DFT results

one adsorbed Co atom on a (110)-oriented Ta substrate compressed by 3% along both in-plane directions by r2SCAN+rVV10 (remark: functionals disagree on its spin) => distance to the nearest Ta atom (at its lowest site) 2.46 Å, height above the clean surface's outermost atom (at its lowest site) 1.75 Å, Bader charge (at its lowest site) -0.52 e, magnitude of its Hirshfeld spin moment (at its lowest site) 1.71 μB